SOGGA gives TiNbGe (titanium niobium germanide) (space group P4/nmm) an E_f of -0.60 eV per atom.
PET-OMat-S (machine-learned potential) gives the Nb-Al-Co compound NbAlCo4 (space group F-43m) a bulk elastic modulus of 205 GPa.
r2SCAN meta-GGA gives ZrIrP (zirconium iridium phosphide) (space group F-43m) a density of 9.605 g/cc, a mean distance to the closest neighbouring atom of 2.604 Å, a lattice parameter a of 6.013 Å and an average distance from the P site to its 4 nearest neighbors of 2.604 Å.
PET-MAD-S 1.6 (machine-learned potential) gives Ti3Mo3Ge2Si (space group P-62m) (-1% uniaxial strain along [0001]) (remark: without LO-TO splitting) an ω_max(Γ) of 434 cm⁻¹.